Calculated properties

- ordered MoS₀.₅SeTe₀.₅ (P3m1), biaxial ε_∥ = +1%, (0001) plane: GW (G₀W₀@HSE06) calculated band gap 0.9 eV
- ordered CdPb₂Se₁.₅S₁.₅ (P1), at the lattice parameters of Cd₂Hg₄Se₃S₃: DFT (r2SCAN) average distance from each atom to its closest neighbor 2.744 Å, mean distance between the lead site and the 4 closest atoms 2.980 Å
- ordered Mg₀.₅Cd₀.₅S₀.₅Se₀.₂₅Te₀.₂₅ (Amm2): DFT-PBEsol CBM effective mass 0.16 m_e
- graphite (carbon) (P6₃/mmc), sheared by +1.5% between the [112̄0] and [0001] axes: GFN1-xTB (tight binding) ΔE vs. the undeformed cell 0.005 meV/atom, shear stress τ 0.018 GPa
- MgZn5S6 (C222), -1% uniaxial strain along [001]: M05 calculated band gap 4.4 eV
- Cs₂CAs₂ (I4/mmm): DFT (r2SCAN) (remark: without LO-TO splitting) highest Γ-point phonon frequency 1111 cm⁻¹
- ordered Cd₀.₂Hg₀.₄Zn₀.₄S (R3m): PET-OMAD-S (machine-learned potential) elastic modulus C44 17.92 GPa, Hill-averaged Poisson ratio 0.356, polycrystalline longitudinal elastic wave velocity v_l 3.909 km/s, polycrystalline transverse sound velocity 1.847 km/s, Debye temperature from elastic constants 218.7 K
- Al₂CoPt₂ (I4/mmm): hybrid DFT (HSE06) ΔH_f -0.8 eV atom⁻¹
- Ga₃PAsSb (P3m1): DFT-PBEsol volume per atom 24 Å^3/atom
- Bi₄AuFe (P2/m), at the lattice parameters of FeAuSb₄: hybrid DFT (HSE06) calculated band gap 0.0 eV
- Nb5Sb (Cmmm): DFT (LDA) average DOS within approximately ±0.2 eV of the Fermi level 0.846 states/eV per atom
- AgSrAs (I4₁md): DFT (LDA) average DOS within approximately ±0.2 eV of the Fermi level 0.188 states/eV per atom
- ZrSi₃O₈ (Cmmm): DD-PBE0 calculated band gap 5.5 eV
- Fe₁₃Ge₃ (Pm3̄m), uniaxially strained by +1.5% along [110]: DFT (r2SCAN) net magnetization 2.1 μ_B/atom
- KS (dipotassium disulfide) (P6̄2m): DFT (LDA) calculated band gap 1.3 eV
- PbSr₅Se₆ (P3̄1m): GAM bulk modulus B_0 37 GPa
- AlRbP (C2/m): HLE17 harmonic average of the effective mass of holes over crystal directions 0.612 m_e
- CrCa₃N₃ (Cmcm), at the lattice parameters of Ca₃TiN₃: hybrid DFT (HSE06) maximum spin magnetic moment on a single atom 0.972 μ_B
- ordered Ga₀.₄Al₀.₆As₀.₂Sb₀.₈ (Cm): rSCAN calculated band gap 0.7 eV
- Ga3Al2As5 (I-4m2), -1% biaxial strain in the (001) plane: hybrid DFT (HSE06) (remark: doubtful: the k-mesh, or the interpolation on it, may be too coarse) calculated smallest valence-to-conduction band gap at the same k-point 1.961 eV [expt.: Al0.40Ga0.60As (alloy, F-43m): band gap 1.92 eV (film, 296 K, band-edge photoluminescence peak energy, composition by AES)]
- Cu₄La₂GeSb₃ (P4̄m2): DFT-PBEsol (remark: doubtful) average DOS within approximately ±0.2 eV of the Fermi level 0.253 states/eV per atom
- HgRb₂Cs₂Sb₂ (R3̄m): hybrid DFT (HSE06) ΔH_f -0.5 eV atom⁻¹
- Cu₅Ta (P6̄2m): DFT-PBEsol ΔH_f 0.1 eV atom⁻¹
- Sn₆Ag₂AuPd (P2), uniaxially strained by -0.8% along [100]: DFT (r2SCAN) a-axis length 5.913 Å, b 6.561 Å, lattice parameter c 6.624 Å, density ρ 8.733 g/cc, average distance from each atom to its closest neighbor 2.778 Å, distance from tin to the closest atom in its first coordination shell 2.736 Å
- CaCoSn2 (P4/nmm), at 6 GPa: WC average DOS within approximately ±0.2 eV of the Fermi level 0.734 states/eV per atom
- C₄H₄N₈O₂ (P2₁/c), uniaxially strained by +2.4% along [001]: HISS (remark: doubtful) CBM effective mass 4.75 m_e
- AlAgGeS₄ (I4̄), uniaxially strained by +1% along [001]: TASK median ħω of optical transitions 7.435 eV
- NpP₂ (P4/nmm): PET-OMat-S (machine-learned potential) (remark: without LO-TO splitting) highest Γ-point phonon frequency 299 cm⁻¹
- VBr3 (C2/m), on the lattice of VCl3: rVV10 average DOS within approximately ±0.2 eV of the Fermi level 0.681 states/eV per atom, electron spin polarization in an energy window around E_F 100 %, maximum spin magnetic moment on a single atom 1.812 μ_B
- Ti₂ScLiO₆ (R3): SevenNet-l3i5 (machine-learned potential) lowest optical phonon frequency at Γ (imaginary shown as negative) 202.2 cm⁻¹
- MoNb₆ (C2/m): PET-OMat-S (machine-learned potential) volume per atom 18 Å^3/atom
- NaLi2Rh3S6 (R-3), +1.6% uniaxial strain along [0001]: hybrid DFT (HSE06) volume per atom 17 Å^3/atom